DFT results

* low-density amorphous InGaZnO4 (5.24 g/cm³), In atom (bonded to 4 O at 2.00 to 2.14 Å), quenched sample no. 7, free of defects: r2SCAN (remark: such values missed their lab check, which had only other elements; a learned potential made the glass) quadrupole coupling C_Q of ¹¹⁵In 286 MHz, field-gradient asymmetry η 0.62